{"formula": "WP (tungsten phosphide)", "sg": "I4_1md, #109", "xc": "r2SCAN meta-GGA", "magnetization M [Bohr magnetons per atom]": 0.00}
{"formula": "intermetallic Cs3AuSn4", "sg": "Pmmn, #59", "case": "start: r²SCAN", "xc": "GW (G0W0@r²SCAN)", "calculated electronic band gap [eV]": 1.26}
{"formula": "iron cobalt boride (FeCo2B)", "sg": "Pnma, #62", "case": "(011) surface plane", "xc": "r2SCAN meta-GGA", "γ_surf [J/m2]": 2.67}
{"formula": "intermetallic Cr3Ir7", "sg": "C2/m, #12", "xc": "PBEsol+DMFT at 600 K with a fixed double counting", "relative DMFT spectral weight of the magnetic ions at the poorer gap edge (taken as 0 for no gap or a gap set by a wide band) [%]": 0.00}
{"formula": "NH4AlF4 (ammonium tetrafluoroaluminate)", "sg": "P4_2/mbc, #135", "xc": "r²SCAN+rVV10", "magnetization M [Bohr magnetons per atom]": 0.00}
{"formula": "intermetallic YV6Sn6", "sg": "P6/mmm, #191", "xc": "DFT (PBEsol)", "bulk modulus K [GPa]": 133}
{"formula": "kagome Fe3Sn2", "sg": "R-3m", "xc": "PBEsol+DMFT at 600 K with a fixed double counting", "relative DMFT spectral weight of the magnetic ions at the poorer gap edge (taken as 0 for no gap or a gap set by a wide band) [%]": 0.00, "mean persistent Fe moment (DMFT) [Bohr magnetons]": 1.71}
{"formula": "FeSn2", "sg": "I4/mcm", "case": "(312) surface", "xc": "r2SCAN meta-GGA", "vacuum work function [eV]": 4.25}
{"formula": "rubidium lithium cadmium oxide (RbLiCdO2)", "sg": "C2/m, #12", "xc": "r2SCAN meta-GGA", "bulk modulus K [GPa]": 53}
{"formula": "intermetallic FeZn", "sg": "P4/mmm, #123", "xc": "r2SCAN meta-GGA", "enthalpy of formation [eV/atom]": -0.01}
{"formula": "nickel aluminum germanide (Ni6AlGe)", "sg": "P4/mmm, #123", "case": "(111) surface plane", "xc": "r2SCAN meta-GGA", "vacuum work function [eV]": 4.59}
{"formula": "Mn1 O7 Te1 V2", "sg": "P-1, #2", "xc": "r²SCAN+U", "bulk modulus K [GPa]": 67}